[r²SCAN] H_i in amorphous InGaZnO4 generated with a cooling rate of 270 K/ps, q = -1, O–H group with O–Zn = 2.01, 2.07, 2.07 Å and H···O = 2.46 Å to the next O (remark: a learned potential made the glass; this method's wavenumbers just missed their lab check): O-H stretching frequency in the harmonic approximation = 3654 cm⁻¹, d(O–H) = 0.971 angstrom, q_Bader(H) = 0.60 e